compound	space group	system	measured	method	remark	surface energy σ [J m⁻²]
Heusler ScNi₂Al (110)	-	8.5 Å film	-	optB86b-vdW	doubtful: it includes the strain energy of another functional's geometry	1.73
rhombohedral Pt₂PdNi₄ (112̄0)	R3m	6.6 Å film	-	r²SCAN+rVV10	doubtful: it includes the strain energy of another functional's geometry	2.38
cubic FeSeS (001)	P2₁3	8.3 Å film	-	r²SCAN	-	1.03
Pd2NiAu	R-3m	(11-20) surface, 8.3 Å film	-	HSE12s	doubtful: it includes the strain energy of another functional's geometry	1.42
monoclinic Sr₂ZnNBi (010)	P2₁/m	6.3 Å film	-	HISS	doubtful: it includes the strain energy of another functional's geometry	0.76
monoclinic calcium metaniobate (010)	C2/m	3.8 Å film	-	HSE06	-	0.73
CuSn2GaO4	C2/m	(100) surface, 16.9 Å film	-	SevenNet-l3i5 (machine-learned potential)	-	0.22
orthorhombic SrCuZn₃ (100)	Cmcm	12.0 Å film	-	optPBE-vdW	doubtful: it includes the strain energy of another functional's geometry	0.83
hexagonal Mg₂NiSi (112̄0)	P6₃/mmc	6.1 Å film	-	HISS	doubtful: it includes the strain energy of another functional's geometry	1.24
tetragonal Hf₄PdCu (110)	P4/mmm	9.0 Å film	-	HSE06	doubtful: it includes the strain energy of another functional's geometry	1.94
hexagonal YH₃O₃ (0001)	-	3.5 Å film	-	PET-OMAD-S+D3(BJ) (machine-learned potential)	-	0.56
orthorhombic ScHfNi (001)	Pnma	7.6 Å film	-	mBEEF	doubtful: it includes the strain energy of another functional's geometry	1.78
AuAl	I4/mcm	(100) surface, 13.1 Å film	-	PET-MAD-S 1.6 (machine-learned potential)	-	0.63
Ti2PdSi2	P4/mbm	(100) surface, 12.4 Å film	-	r²SCAN+SOC	doubtful: it includes the strain energy of another functional's geometry	2.15
Hf4MnFe3	P4/mmm	(110) surface, 4.4 Å film	-	r²SCAN	doubtful	1.98
rhombohedral NaAcTe₂ (112̄0)	R3̄m	7.1 Å film	-	PET-MAD-S 1.6 (machine-learned potential)	-	0.65
monoclinic Hf₂PtGe₂ (010)	C2/m	6.1 Å film	-	HSE06	doubtful: it includes the strain energy of another functional's geometry	1.98
orthorhombic lanthanum orthoniobate (110)	Cmc2₁	7.6 Å film	-	MACE-MPA-0 (machine-learned potential)	-	0.82
alpha-titanium (101̄1)	P6₃/mmc	15.4 Å film	Ti (P63/mmc): mean surface energy = 1.7 J/m²	PBEsol	-	2.13
SrIn2SnO6	R-3	(11-20) surface, 11.1 Å film	-	r²SCAN	-	1.15
tetragonal MgZn₂S₃ (100)	I4̄m2	3.8 Å film	-	PBEsol	-	0.46
monoclinic BaPbHgO₂Br₂ (010)	Cm	8.2 Å film	-	MACE-MPA-0+D3(BJ) (machine-learned potential)	-	0.52
Mg3Au2Ag2	R-3m	(0001) surface, 6.7 Å film	-	r²SCAN+SOC	doubtful: it includes the strain energy of another functional's geometry	0.96
trigonal UV₂O₆ (112̄0)	P3̄1m	7.4 Å film	-	PET-OMat-S (machine-learned potential)	-	1.05